First-principles data

bare silicon (100) with p(2×2) dimer buckling, one impact of a neutral 5 eV F atom, θ_i = 0° from the normal, aim point 0.1 Å off the topmost Si, impact parameter b = 0.10 Å (top Si) and 1.82 Å (Si, 1.4 Å deep), T_slab = 0 K, depth = 0 at the topmost host atom, positive downward / r²SCAN molecular dynamics (remark: one trajectory, not a mean) / nearest-neighbor distance d_NN of the projectile at 1.2 fs: 3.32 Å / nearest-neighbor distance d_NN of the projectile at 9.1 fs: 2.68 Å / nearest-neighbor distance d_NN of the projectile at 16.4 fs: 2.02 Å / nearest-neighbor distance d_NN of the projectile at 22.9 fs: 1.35 Å / nearest-neighbor distance d_NN of the projectile at 26.1 fs: 1.19 Å / nearest-neighbor distance d_NN of the projectile at 51.6 fs: 3.18 Å
amorphous SiO₂ bearing F, in a rearranged configuration, one impact of a neutral 5 eV F atom, θ = 0° from the surface normal, impact parameter b = 0.56 Å (F, depth 1.4 Å) and 0.92 Å (Si, depth 2.3 Å), T_slab = 0 K, depth = 0 at the topmost host atom, negative above / r²SCAN molecular dynamics (remark: one trajectory, not a mean; a learned potential made the glass) / nearest-neighbor distance d_NN of the projectile at 1.3 fs: 2.85 Å / nearest-neighbor distance d_NN of the projectile at 10.1 fs: 2.23 Å / nearest-neighbor distance d_NN of the projectile at 19 fs: 1.64 Å / nearest-neighbor distance d_NN of the projectile at 23.7 fs: 1.49 Å / nearest-neighbor distance d_NN of the projectile at 37.5 fs: 2.11 Å / nearest-neighbor distance d_NN of the projectile at 58.8 fs: 1.67 Å